First-principles data

With r2SCAN, we obtain for cubic perovskite silver tantalate an energy of formation of -2.21 eV per atom.
Calculations on AlGaMgTe4 (I-4, No. 82) with r2SCAN yield an energy of formation of -0.66 eV per atom.
In the lab, Fe3C (α, Pnma) shows a formation enthalpy of 5.8 kcal/mol (298 K). Calculations on ε-iron carbide with r2SCAN yield an energy of formation of 0.15 eV per atom.
Calculations on LaPdSn (Pnma) with r2SCAN yield an energy of formation of -0.97 eV per atom.
With r2SCAN+rVV10, we obtain for BeInGaSe4 (I-4) an energy of formation of -0.77 eV per atom.
Calculations on Hg5IrY6 (Immm, No. 71) with r2SCAN yield an energy of formation of -0.65 eV per atom.
Calculations on NTi3 (R-3c, No. 167) with r2SCAN yield an energy of formation of -1.07 eV per atom.
With r2SCAN, we obtain for Ca3CdO4 (Pmmn) an energy of formation of -2.65 eV per atom.
Calculations on InS6Sb3 (R3m, No. 160) with r2SCAN+rVV10 yield an energy of formation of -0.37 eV per atom.
With r2SCAN+rVV10, we obtain for GaIn3Rh4 (Im-3m, No. 229) an energy of formation of -0.54 eV per atom.
With r2SCAN, we obtain for CLa2Y (P-3m1, No. 164) an energy of formation of -0.06 eV per atom.
When V3B4 (Immm) is measured, the formation enthalpy is -486.6 kJ/mol, or -0.72047 eV/atom (298 K). With r2SCAN, we obtain for V3B4 (Immm) an energy of formation of -0.87 eV per atom.
With HSE06, we obtain for half-Heusler RhSbTh an energy of formation of -1.35 eV per atom.
Calculations on Hg3Sn3Th2 (Pmmm, No. 47) with r2SCAN yield an energy of formation of -0.40 eV per atom.
Calculations on hexagonal ZIS (P-3m1, No. 164) with HSE06+D3 yield an energy of formation of -0.71 eV per atom.
Calculations on In3Ir2Li3 (R3m, No. 160) with r2SCAN yield an energy of formation of -0.39 eV per atom.